Compound & Symmetry & Case & Theory & Lattice parameter a [Å] & Unit cell dimension c [Å] & Mass per unit volume [g/cc] & Nearest-neighbor distance averaged over all atoms [Å] & Distance from aluminum to the closest atom in its first coordination shell [Å] & Longest Al–neighbour distance in the first coordination sphere [Å] \\
\hline
GaAlO3 & R32, #155 & +3.6% uniaxial strain along [0001] & PBE & 4.908 & 13.85 & 4.991 & 1.923 & 1.897 & 2.021 \\